Calculated properties

monoclinic ZrO2, chlorine-vacancy pair (Cl_O–V_O), charge +2, spin 1/2, on the O site with 3 Zr at a mean 2.09 Å and the O site with 3 Zr at a mean 2.09 Å, about C1 symmetry, nucleus: Zr with 6 O at 2.03 to 2.29 Å and 1 Cl at 2.55 Å, 6.07 Å from the atom with the most spin by DD-PBE0 on HSE06 geometries (remark: not checked against measurements) => ⁹¹Zr nuclear quadrupole coupling constant (NQCC) -38.2 MHz